According to HSE06 on r2SCAN geometries, an In atom (with a share of the trapped electrons; neighbours O at 2.16, 2.18, 2.18 and 2.25 Å; nearest metal In at 2.89 Å; 2.48 Å from the defect) at an O vacancy holding one H (charge -1; as H on metal; the missing O was bonded to 1 In and 2 Ga; nearest metals Ga at 1.7 Å, Ga at 1.8 Å, In at 2.5 Å, Ga at 3.4 Å and Zn at 3.4 Å) in amorphous phase of InGaZnO₄ (270 K/ps quench) (remark: such values missed their lab check, which had only other elements; a learned potential made the glass; metals trap two of the electrons, and in HSE06 such forms are almost never as stable as charge +1; includes a lasting rearrangement of the glass) has a C_Q(¹¹⁵In) of -166 MHz and an asymmetry parameter η of the electric field gradient tensor of 0.74.